| Formula | Symmetry | System | observed | Functional | Result |
|---|---|---|---|---|---|
| rutile TiO2 | P42/mnm | interstitial Ne | - | r²SCAN | Eb of one added Ne atom -3.56 eV; partial atomic volume of a single added Ne atom 16.3 Å^3; change in total magnetic moment of the cell on adding one Ne atom 0.00 μ_B |
| Al2Ge2O7 | P2_1/c | - | - | HSE06 | calculated minimum direct band gap 5.43 eV |
| La2Pt3GaSi4 | Ibam | - | - | r²SCAN | bulk modulus B 135 GPa |
| Ga5SnSb3Te | P1 | - | - | r²SCAN+rVV10 | ΔEf -0.19 eV atom⁻¹ |
| Ca2Rh12Ge7 | P-6 | - | - | r²SCAN | theoretical density 9.24 g/cm³; decomposition energy (negative if stable) -4 meV atom⁻¹; cohesive energy 5.27 eV atom⁻¹; DOS(EF) 0.47 per eV per atom |
| Cu5Sn2Te7 | C2 | - | - | RPBE | hydrogen adsorption energy calculated with the RPBE functional -0.05 eV; OOH adsorption energy (RPBE) 3.652 eV; H adsorption energy minus OOH adsorption energy (RPBE) -3.70 eV |
| Zr2PSe2 | R-3m | (0001) surface | - | the study of adsorption in HSE06+D4 (starting from r²SCAN's structures) | energy of adsorption of hydrogen from D4-corrected HSE06 0.85 eV |
| As2TeSe2 | P2_1/c | - | - | DD-RSH-CAM with spin-orbit coupling | calculated DD-RSH-CAM Eg(min. direct) − Eg(fundamental) 0.13 eV |
| Sc2Al | P6_3/mmc | (11-24) surface | - | r²SCAN+rVV10 | E_surf 1.57 J m-2 |
| Bi4Te5S | R-3m | - | - | HSE06 | calculated minimum direct band gap 0.70 eV |
| FeB-type HfB | Pnma | - | HfB (cubic, Fm-3m): band gap 0 eV (a metal, no gap) | r²SCAN+rVV10 | calculated band gap 0.00 eV |
| Sr(C3HO4N4)2·4H2O | C2/c | - | - | r²SCAN+rVV10 | magnetic moment 0.00 μB/atom |